Mo2SeS3, sheet, -1.2% uniaxial strain along a shortest lattice vector; PET-MAD-S 1.6 (machine-learned potential); strain energy Es: 1.619 meV/atom; uniaxial stress (tension positive): -1.456 N/m
Bi2K3 in C2/c, No. 15; r²SCAN (remark: doubtful); density of states within about 0.2 eV of the Fermi energy: 0.731 states/eV per atom